First-principles data

bare Ru(0001) versus hydroxylated monoclinic ZrO2(-111), with 4.5 bridging OH per nm², initial uptake of tricarbonyl(trimethylenemethane)ruthenium after the inhibitor 3-hexyne (100 Pa; a full layer wherever it stays), precursor gas at 10 Pa
functional: transition-state theory on optB88-vdW//r2SCAN+rVV10 (no better than guessing on published processes)
remark: r2SCAN+rVV10 missed its lab check on sticking probabilities; first steps on ideal surfaces, not a film's selectivity; the limits are for a further step that takes 1 s or no time; this approach missed its lab check on selectivity; uptake on Ru(0001) is rough; uptake on ZrO2 is rough
minimum log10 ratio of the uptake rate on Ru(0001) to that on ZrO2 at 150 °C: -16.1
minimum log10 ratio of the uptake rate on Ru(0001) to that on ZrO2 at 250 °C: -13.0
minimum log10 ratio of the uptake rate on Ru(0001) to that on ZrO2 at 350 °C: -11.0
maximum log10 ratio of uptake rates, Ru(0001) over ZrO2, at 150 °C (upper bound): -12.0
maximum log10 ratio of uptake rates, Ru(0001) over ZrO2, at 250 °C (upper bound): -7.4
maximum log10 ratio of uptake rates, Ru(0001) over ZrO2, at 350 °C (upper bound): -6.0